Simulation summary

PtZnF₆ in #148 was studied in r²SCAN, where its formation enthalpy equals -1.96 eV/atom.
Rb2CF6 in I-42m was studied in PBE, where its formation enthalpy equals -2.18 eV/atom.
Within r²SCAN, TaAl₃Li₂O₈ in #166 is found to have a formation enthalpy of -3.01 eV/atom.
AuSb₂Te₄ in #160 was studied in r2SCAN+rVV10, where its formation enthalpy equals -0.04 eV/atom.
Within r2SCAN+rVV10, Cu₃Br₂Cl in #44 is found to have a formation enthalpy of -0.39 eV/atom.
AsClF₄ in #44 was studied in r2SCAN+rVV10, where its formation enthalpy equals -1.92 eV/atom.
Eu₂O₅C in #5 was studied in r²SCAN, where its formation enthalpy equals -2.60 eV/atom.
Within vdW-DF-cx, AgTi2S4 in P3m1 is found to have a formation enthalpy of -1.13 eV/atom.
CeCo2Ge2 in I4/mmm (no spin) was studied in r²SCAN, where its formation enthalpy equals -0.48 eV/atom.
AgAuS2 in P21/c was studied in r²SCAN, where its formation enthalpy equals -0.10 eV/atom.
Zr₂HSe in #156 was studied in BEEF-vdW, where its formation enthalpy equals -0.68 eV/atom.
calcium cyanamide (CaCN₂) in #166 was studied in r²SCAN, where its formation enthalpy equals -1.02 eV/atom. Experiment gives CaCN2 (R-3m) a formation enthalpy of -350.6 kJ/mol (F5_1, 298 K).